DFT results

[DFT-LDA] Hf1 S5 Se1 Zr1 (Pm, no. 6): electron effective mass m* = 0.64 m0
[mTASK] Cd3 S1 Se5 Zn3 (P3m1, no. 156): electron effective mass m* = 0.18 m0